Simulation summary

Crystal & Symmetry & Case & Method & Result \\
\hline
ZrPd$_3$Au$_2$ & Cmmm & +2% biaxial strain in the (001) plane, other dimensions held & PBEsol & theoretical E$_g$ 0.0 eV \\
rocksalt titanium(III) nitride & - & +1.5% biaxial strain in the (001) plane, other dimensions held & PET-MAD-S 1.6 (machine-learned potential) & E(ε) − E(0) 8.250 meV/atom; average of the two in-plane principal stresses (tension taken as positive) 8.873 GPa \\
Na$_2$MgGeTe$_4$ & I$\bar{4}$2m & - & HSE06 & theoretical E$_g$ 1.0 eV \\
Ba$_4$C$_3$F & Pm$\bar{3}$m & on the lattice of Ba4O3F & PBEsol & electronic density of states near the Fermi level (within about 0.2 eV) 1.187 states/eV per atom \\